First-principles data

CaHfCu10 (Pmmm) by DFT (r2SCAN) → partial DOS of Ca 3d states at EF per eV and Ca atom 0.40, partial DOS of Hf 5d states at EF per eV and Hf atom 1.67, partial DOS of Cu 3d states at EF per eV and Cu atom 0.16
monoclinic Sr₈GaSn₂ (C2/m, monoclinic) by DFT (r2SCAN) → partial DOS of Sr 4d states at EF per eV and Sr atom 0.37, partial DOS of Ga 4s states at EF per eV and Ga atom 0.025, partial DOS of Ga 4p states at EF per eV and Ga atom 0.24, partial DOS of Sn 5s states at EF per eV and Sn atom 0.014, partial DOS of Sn 5p states at EF per eV and Sn atom 0.098
triclinic Tl₃Co₂Br₈ (P-1, triclinic) by r2SCAN+U+rVV10 → partial DOS of Tl 6s states at EF per eV and Tl atom 0.37, partial DOS of Tl 6p states at EF per eV and Tl atom 0.025, partial DOS of Co 3d states at EF per eV and Co atom 0.19, partial DOS of Br 4p states at EF per eV and Br atom 0.43
Ni4Pt3Zn (Pmma) by DFT (r2SCAN) → partial DOS of Ni 3d states at EF per eV and Ni atom 0.92, partial DOS of Pt 5d states at EF per eV and Pt atom 0.49, partial DOS of Zn 3d states at EF per eV and Zn atom 0.010